{"formula": "tetragonal Pt₅ScB", "sg": "P4/mmm, No. 123", "xc": "r2SCAN meta-GGA", "remark": "elastically unstable", "density [g/cm³]": 16.8}
{"formula": "tetragonal PtRu₂V", "sg": "P4/mmm, No. 123", "xc": "r2SCAN meta-GGA", "states at Fermi level with spin-orbit coupling [per eV per atom]": 0.79, "cohesive energy with spin-orbit coupling [eV/atom]": 5.82}
{"formula": "Ce2Pt4Si2P", "sg": "Cm", "xc": "r2SCAN meta-GGA", "states at the Fermi level [per eV per atom]": 0.53}
{"formula": "tetragonal InMg₃Sc₄", "sg": "I4/mmm, No. 139", "xc": "r2SCAN meta-GGA", "energy of formation [eV per atom]": -0.20}
{"formula": "Tm3Ir", "sg": "Pnma", "xc": "r2SCAN meta-GGA", "mean Bader basin volume (Tm) [Å³]": 21.4, "mean Bader basin volume (Ir) [Å³]": 36.4}
{"formula": "rhombohedral Pt₃La₂Ca₂", "sg": "R3̄m, No. 166", "xc": "r2SCAN meta-GGA", "interband ε2 (3 eV)": 11, "interband ε2 (5 eV)": 8.5}
{"formula": "Cu6FeO8", "sg": "Fm-3m", "xc": "r²SCAN+U", "sunlight absorbed by an opaque piece [%]": 76, "daylight through a 10 nm film [%]": 61, "mean interband ε2 from 800 to 2500 nm": 5.9}
{"formula": "Pd6Pt3Zn", "sg": "P21/m", "xc": "r2SCAN meta-GGA", "computed band gap [eV]": 0.00}